Simulation summary

Calculations on H at a vacancy trap on the Si sublattice of RhSi (rhodium silicide) in Pnma (H at a site neighboring 3 Rh) with r2SCAN meta-GGA yield a shortest H-Rh distance of 1.79 Å and a distance of H from the nearest ideal Si site (a vacated one) of 1.09 Å.